First-principles data

According to rev-vdW-DF2//r²SCAN+rVV10, the reaction [C4H9S]* + MoCl5 → Cl* + [C4H9S]MoCl4 at a full inhibitor layer of butanethiol (bound by BuSH + F* → C4H9S* + HF; 4.2 per nm²), less one molecule per cell, on F-terminated amorphous HfO₂ (6.7 F nm⁻²) (in-plane cell area 1.19 nm²) (remark: not checked against measurements; one patch of a glass that a learned potential made; the slab has a lower form) has a ΔE_rxn (separated reactants → adsorbed products) of -1.07 eV and a ΔE_r for non-interacting reactants going to non-interacting products of -0.25 eV.